First-principles data

r2SCAN meta-GGA gives monoclinic Na$_{4}$GaCl$_{5}$ [C2/m] (ε$_{biax}$ = +1% in the (001) plane) an electron band mass of 1.49 m0.
r2SCAN meta-GGA predicts that elpasolite Cs$_{2}$AgBiCl$_{6}$ (ε$_{biax}$ = -1.5% in the (001) plane) has an electron band mass of 0.38 m0.
GGA-PBEsol predicts that orthorhombic RbPbIBr$_{2}$ [Cmc2$_{1}$] has an electron band mass of 0.48 m0.
r2SCAN+D3(BJ) predicts that monoclinic C$_{10}$H$_{6}$Tl$_{2}$F$_{4}$N$_{4}$ [C2/m] has an electron band mass of 2.20 m0.
HSE06 hybrid DFT predicts that Cs₂KYBr₆ [Fm3̄m] has an electron band mass of 0.37 m0.
HISS predicts that monoclinic C$_{6}$H$_{4}$N$_{2}$O$_{4}$ [P2$_{1}$/c] (pressure: 4.5 GPa) has an electron band mass of 1.80 m0.
r2SCAN+SOC gives monoclinic C$_{6}$H$_{6}$S$_{6}$ [P2$_{1}$/c] an electron band mass of 1.49 m0.
r2SCAN meta-GGA predicts that tetragonal CuGa$_{2}$PSe$_{2}$ [I$\bar{4}$m2] has an electron band mass of 0.09 m0.
DFT-LDA predicts that monoclinic C$_{7}$H$_{5}$BrO$_{2}$ [P2$_{1}$] has an electron band mass of 4.12 m0.
GGA-PBEsol gives orthorhombic antiperovskite Sr$_{3}$SiO (ε$_{biax}$ = -1.2% in the (001) plane) (remark: doubtful: the gap is so narrow that the bands may be inverted) an electron band mass of 0.09 m0.
DFT-LDA predicts that tetragonal BiInOS$_{2}$ [P4/nmm] has an electron band mass of 0.30 m0.
As measured, unstrained ZnS (phase not stated) has an electron mass of 0.28 m_e (300 K). N12 gives 8H-ZnS (ε$_{biax}$ = -2.4% in the (11$\bar{2}$0) plane) an electron band mass of 0.20 m0.